Calculated properties

According to r2SCAN+DMFT at 600 K with a fixed double counting, Mg2Fe3GeSi2N8 (P1) has a relative change in ρ at one-tenth of the assumed scattering rate of 37 %, a thermoelectric power factor S²σ of the paramagnetic phase at 600 K from DMFT of 0.1 μW/(cm K²) and a κe(600 K) from paramagnetic DMFT of 0.7 W/(m·K).
At the r2SCAN+DMFT at 600 K level, eta-Mn3N2 shows a relative change in ρ at one-tenth of the assumed scattering rate of 2 %, a κe(600 K) from paramagnetic DMFT of 6.2 W/(m·K) and a thermoelectric power factor S²σ of the paramagnetic phase at 600 K from DMFT of 0.8 μW/(cm K²).